{"compound": "cubic MgZn₃Se₄", "space_group": "P4̄3m, #215", "system": "K on the Zn site, atomically ordered alloy", "method": "r²SCAN", "remark": "this charge state isn't settled", "shortest K–Se bond length, q = 0 [Å]": 2.89, "K dopant offset from the lattice site at q = 0 [Å]": 0.45, "shortest K–Se bond length, q = -1 [Å]": 2.90, "K dopant offset from the lattice site at q = -1 [Å]": 0.37}